Calculated properties

orthorhombic TiSi (100) surface (space group Cmmm), 9.1 Å film by r2SCAN (remark: doubtful: it includes the strain energy of another functional's geometry) → surface formation energy 1.71 J/m2